Compound  Space group  Functional  Result
Zr2Pt2AlSb  No. 122  DFT (r2SCAN)  electrons per atom (filled shells, Zr 4d) 3.0; band centre from the valence band top (filled shells, Zr 4d) -2.20 eV; electrons per atom (filled shells, Pt 5d) 8.9; band centre from the valence band top (filled shells, Pt 5d) -3.87 eV; electrons per atom (filled shells, Al 3p) 2.4; band centre from the valence band top (filled shells, Al 3p) -2.05 eV
Y3Cu8Zn3  No. 71  DFT (r2SCAN)  absorption of a small sphere in water (400 to 700 nm) 23 μm²/μm³; absorption of a small sphere in water (700 to 1350 nm) 3.6 μm²/μm³
AgC2N2H4S  P-1  r2SCAN+rVV10 shifted to the HSE06 gap  refractive index at 589 nm (at 16° from c) 1.81; refractive index at 589 nm (nearly perpendicular to the ac plane) 1.83; refractive index at 589 nm (at 27° from a) 2.22
LiCaMgGa  No. 216  DFT (r2SCAN)  volume 21.4 Å³/atom
Ti3Pd4As4  No. 121  r2SCAN shifted to the HSE06 gap  theoretical onset above band gap 0.40 eV; onset of direct absorption at 10 per μm 1.81 eV; direct absorption at 589 nm 55 per μm; efficiency of an ideal solar cell 0.5 μm thick by direct absorption 22.6 %
LaZn4  No. 63  DFT (r2SCAN)  states at the Fermi level 0.52 per eV per atom
YBi15Ti12O48  No. 1  hybrid DFT (HSE06)  theoretical band gap 3.74 eV
CaMg2Ir  No. 62  DFT (r2SCAN)  states at Fermi level with spin-orbit coupling 0.41 per eV per atom; cohesive energy with spin-orbit coupling 3.35 eV/atom
Zr3Ni2PtZn3  P-62m  DFT (r2SCAN)  interband ε2 (0.5 eV) 108; interband ε2 (0.75 eV) 40; interband ε2 (1 eV) 23; interband ε2 (1.25 eV) 20; interband ε2 (1.5 eV) 14; interband ε2 (2 eV) 29
Ni6CuGa5  Cmmm  DFT (r2SCAN)  unscreened plasma energy of free electrons 6.24 eV; least unscreened plasma energy over polarisations 5.91 eV; lowest plasmon 15.96 eV; plasmonic quality −ε1/ε2 at 633 nm 0.25; sunlight absorbed by an opaque piece 38 %; daylight through a 10 nm film 40 %
Ca2Cu2Ga3  No. 12  DFT (r2SCAN)  reflectance (450 nm) 54 %; reflectance (550 nm) 62 %; reflectance (633 nm) 61 %; reflectance (650 nm) 61 %
Zr2BiSb2  No. 127  DFT (r2SCAN)  plasma frequency 2.99 eV; rms Fermi velocity 4.18 ×10⁵ m/s; resistivity times mean free path 25.2 ×10⁻¹⁶ Ω m²; lowest plasma frequency 2.81 eV; highest plasma frequency 3.31 eV; resistivity times mean free path along best axis 21.6 ×10⁻¹⁶ Ω m²